DFT results

formula & case & theory & remark & result \\
\hline
amorphous In-Ga oxide (In:Ga = 1:5) & Ga atom (neighbours O at 1.94, 1.94, 1.97, 2.00 and 2.26 Å; H at 1.65 Å; nearest metal Ga at 2.89 Å; 1.65 Å from the defect) at interstitial H (charge -1; as H on metal; nearest metals Ga at 1.6 Å, Ga at 1.7 Å, Ga at 2.7 Å, Ga at 3.1 Å and Ga at 3.1 Å) & r²SCAN & such values missed their lab check; a learned potential made the glass; usually not the lowest form at this charge; the sign means little, as η is near 1 & ⁷¹Ga QCC (C_Q) 10.0 MHz; EFG asymmetry parameter η 0.89 \\
amorphous indium gallium zinc oxide with an atomic ratio of In:Ga:Zn = 3:1:1 & Ga atom (bonded to 4 O at 1.78 to 1.88 Å), quenched structure 6, no defects & r2SCAN with semicore states & such values missed their lab check; a learned potential made the glass & ⁷¹Ga QCC (C_Q) 13.6 MHz \\
amorphous Ga-Zn mixed oxide with a molar Ga-to-Zn ratio of 5:1 & Ga atom (neighbours O at 1.87, 1.89 and 1.94 Å; H at 1.54 Å; nearest metal Ga at 3.04 Å; 1.54 Å from the defect) at an O vacancy with one H 2.0 Å away (charge -1; as H on metal; the missing O was bonded to 3 Ga; the metals nearest to the vacant site are Ga at 1.2 Å, Ga at 1.5 Å, Ga at 2.9 Å, Ga at 3.3 Å and Ga at 3.5 Å) & r²SCAN & such values missed their lab check; a learned potential made the glass; metals trap two of the electrons; includes a lasting rearrangement of the glass & ⁷¹Ga QCC (C_Q) -31.7 MHz; EFG asymmetry parameter η 0.28 \\
amorphous indium gallium zinc oxide with an atomic ratio of In:Ga:Zn = 1:4:1 & Ga atom (bonded to 5 O at 1.85 to 2.06 Å), quenched structure 7, no defects & r2SCAN with semicore states & such values missed their lab check; a learned potential made the glass & ⁷¹Ga QCC (C_Q) -17.1 MHz \\
amorphous In-Ga oxide (In:Ga = 2:1) & Ga atom (bonded to 4 O; 2.70 Å from the defect) at interstitial H (charge +1; as a hydroxyl; nearest metals In at 2.3 Å, Ga at 2.4 Å, Ga at 2.7 Å, In at 3.0 Å and In at 3.2 Å) & r²SCAN & such values missed their lab check; a learned potential made the glass & ⁷¹Ga QCC (C_Q) -19.3 MHz; EFG asymmetry parameter η 0.46 \\
a-Ga$_{2}$O$_{3}$ & Ga atom (bonded to 5 O; 3.62 Å from the defect) at an O vacancy holding two H (charge 0; as two H on metals; the missing O was bonded to 3 Ga; nearest metals Ga at 1.7 Å, Ga at 2.1 Å, Ga at 2.9 Å, Ga at 3.2 Å and Ga at 3.5 Å) & LAK on r2SCAN geometries & such values missed their lab check; a learned potential made the glass & ⁷¹Ga QCC (C_Q) -9.0 MHz \\
amorphous In-Ga-Zn oxide (In:Ga:Zn = 2:3:1) & Ga atom (bonded to 4 O; 3.28 Å from the defect) at interstitial H (charge +1; as a hydroxyl; nearest metals In at 2.5 Å, In at 2.6 Å, In at 2.8 Å, In at 2.9 Å and Ga at 3.1 Å) & HSE06 on r2SCAN geometries & such values missed their lab check; a learned potential made the glass & ⁷¹Ga QCC (C_Q) -31.3 MHz \\
amorphous Ga-Zn mixed oxide with a molar Ga-to-Zn ratio of 2:1 & Ga atom (neighbours O at 1.82, 1.84 and 1.91 Å; H at 1.60 Å; nearest metal Ga at 2.68 Å; 1.6 Å from the defect) at an O vacancy with two H 3.4 and 5.8 Å away (charge +2; as one H on metal and a hydroxyl; the missing O was bonded to 2 Ga and 1 Zn; the metals nearest to the vacant site are Ga at 1.7 Å, Ga at 2.0 Å, Zn at 2.2 Å, Ga at 3.3 Å and Zn at 3.4 Å) & HSE06 on r2SCAN geometries & such values missed their lab check; a learned potential made the glass; includes a lasting rearrangement of the glass & ⁷¹Ga QCC (C_Q) 21.3 MHz; EFG asymmetry parameter η 0.56 \\
amorphous Ga-Zn mixed oxide with a molar Ga-to-Zn ratio of 1:1 & Ga atom (bonded to 4 O; to 5 O without the defect; 2.21 Å from the defect) at an O vacancy (charge 0; the missing O was bonded to 1 Ga and 3 Zn; nearest metals Zn at 1.4 Å, Zn at 1.8 Å, Zn at 2.1 Å, Ga at 2.2 Å and Ga at 3.5 Å) & LAK on r2SCAN geometries & such values missed their lab check; a learned potential made the glass & ⁷¹Ga QCC (C_Q) 30.6 MHz \\
amorphous In-Ga mixed oxide with a molar In-to-Ga ratio of 1:2 & Ga atom (bonded to 4 O; to 5 O without the defect; 2.68 Å from the defect) at an O vacancy holding one H (charge -1; as H on metal; the missing O was bonded to 2 In and 1 Ga; nearest metals In at 1.9 Å, In at 1.9 Å, Ga at 1.9 Å, In at 3.3 Å and Ga at 3.5 Å) & HSE06 on r2SCAN geometries & such values missed their lab check; a learned potential made the glass; metals trap two of the electrons, and in HSE06 such forms are almost never as stable as charge +1 & ⁷¹Ga QCC (C_Q) 30.2 MHz \\
amorphous Ga-Zn mixed oxide with a molar Ga-to-Zn ratio of 1:2 & Ga atom (neighbours O at 1.81, 1.89 and 1.90 Å; H at 1.62 Å; nearest metal Ga at 2.98 Å; 1.62 Å from the defect) at an O vacancy holding one H (charge +1; as H on metal; the missing O was bonded to 1 Ga and 3 Zn; nearest metals Ga at 1.8 Å, Zn at 2.3 Å, Zn at 2.4 Å, Zn at 2.5 Å and Zn at 3.6 Å) & LAK on r2SCAN geometries & such values missed their lab check; a learned potential made the glass; the sign means little, as η is near 1 & ⁷¹Ga QCC (C_Q) 12.2 MHz; EFG asymmetry parameter η 0.99 \\
amorphous indium gallium zinc oxide with an atomic ratio of In:Ga:Zn = 2:1:1 & Ga atom (bonded to 4 O; 3.96 Å from the defect) at an O vacancy (charge 0; the missing O was bonded to 1 In and 2 Ga; nearest metals In at 1.6 Å, Ga at 1.7 Å, Ga at 2.2 Å, Zn at 3.4 Å and Zn at 3.5 Å) & r²SCAN & such values missed their lab check; a learned potential made the glass & ⁷¹Ga QCC (C_Q) -11.9 MHz; EFG asymmetry parameter η 0.73 \\